| Compound | Symmetry | Method | Remark | Result |
|---|---|---|---|---|
| Cu2Bi2O2SSe | P4mm | PBEsol+D3(BJ) | - | harmonic mean of the directional hole effective masses 0.483 m_0; modulus of rigidity (Hill average) 44.85 GPa; E_VRH 117.8 GPa; stiffness matrix element C11 180.0 GPa; stiffness matrix element C12 85.40 GPa |
| ZrPbS3Se | Cmc21, #36 | HSE06+D3(BJ) | - | harmonic mean of the directional hole effective masses 0.437 m_0 |
| La3MoO6 | R-3, #148 | HSE06 | not the ground state | harmonic mean of the directional hole effective masses 3.187 m_0; highest spin magnetic moment among all atomic sites 2.051 μ_B |
| SrPbSeO6 | P312, #149 | optB86b-vdW | - | harmonic mean of the directional hole effective masses 4.375 m_0 |
| Ga4P2AsSb | Pmm2 | PBEsol+D3(BJ)-ATM+SOC | - | harmonic mean of the directional hole effective masses 0.117 m_0 |
| NaCd2ScSe3S | Cm, #8 | PBEsol | - | harmonic mean of the directional hole effective masses 0.905 m_0; modulus of rigidity (Hill average) 9.04 GPa; E_VRH 25.32 GPa; polycrystalline Poisson's ratio ν (Hill average) 0.400; speed of sound (longitudinal, polycrystalline) 3.599 km/s |
| InWN3 | P21/m | r2SCAN | doubtful: the cell may not be fully relaxed | harmonic mean of the directional hole effective masses 1.511 m_0; modulus of rigidity (Hill average) 31.81 GPa; E_VRH 85.15 GPa; Γ-point frequency of the computational cell's topmost phonon branch 948.5 cm^-1 |
| RbKAuSb | Ama2 | r2SCAN | doubtful | harmonic mean of the directional hole effective masses 1.252 m_0 |
| NaGaS2 | I-42d, #122 | PBEsol | - | harmonic mean of the directional hole effective masses 0.618 m_0; modulus of rigidity (Hill average) 11.32 GPa; E_VRH 30.72 GPa; stiffness matrix element C11 78.70 GPa; stiffness matrix element C12 29.55 GPa |
| CaSiN2 | I-42d, #122 | r2SCAN | - | harmonic mean of the directional hole effective masses 1.318 m_0 |
| CsK2BiF6 | R3, #146 | r2SCAN | doubtful | harmonic mean of the directional hole effective masses 3.640 m_0 |
| SnGeSSe | Pmn21 | r2SCAN+rVV10 | - | harmonic mean of the directional hole effective masses 0.484 m_0 |
| Ag2ZnCl4 | I-4, #82 | PBEsol | - | harmonic mean of the directional hole effective masses 1.929 m_0; modulus of rigidity (Hill average) 4.19 GPa; E_VRH 11.31 GPa; stiffness matrix element C11 20.06 GPa; stiffness matrix element C12 16.20 GPa; stiffness matrix element C13 9.52 GPa |
| LiInS2 | I4/mcm | TASK | - | harmonic mean of the directional hole effective masses 0.765 m_0 |
| Mg2CdSe2Te | Cmc21, #36 | optB86b-vdW | - | harmonic mean of the directional hole effective masses 0.445 m_0 |
| CaAgBiO4 | I-4, #82 | AM05 | doubtful | harmonic mean of the directional hole effective masses 5.587 m_0 |